When an O atom (neighbours Zn at 1.93 Å (which has 3 O), In at 2.09 Å (4 O), In at 2.09 Å (5 O); 2.86 Å from the defect) at an O vacancy holding one H (charge +1; as H on metal; the missing O was bonded to 2 In, 1 Ga and 1 Zn; nearest metals Zn at 2.1 Å, Ga at 2.2 Å, In at 2.6 Å, In at 2.7 Å and Ga at 3.3 Å) in amorphous InGaZnO4 of low density (4.75 g/cm³) is calculated with r2SCAN meta-GGA (remark: such values missed their lab check; a learned potential made the glass), the ¹⁷O NMR quadrupolar coupling parameter C_Q is 5.92 MHz and the quadrupolar asymmetry is 0.38.